Co4Pt3 in No. 139
functional: GGA-PBEsol
B_0: 255 GPa

Rb2GeF6 in P-3m1
functional: r²SCAN+D3(BJ)
B_0: 34 GPa

Ca2Ag in No. 140
functional: GGA-PBEsol
B_0: 32 GPa

MnFeCo20Ni2 in No. 38
functional: MEAM (force field)
B_0: 202 GPa

MgAgPdAl2 in No. 2
functional: MACE-MPA-0 (machine-learned potential)
B_0: 74 GPa

BaSrPbF6 in No. 44
functional: PET-MAD-S 1.6 (machine-learned potential)
B_0: 69 GPa

Hf2SeTe3 in No. 164
functional: rev-vdW-DF2
B_0: 26 GPa

Pb2Cd2S3Te in No. 8
functional: PET-MAD-S 1.6 (machine-learned potential)
B_0: 51 GPa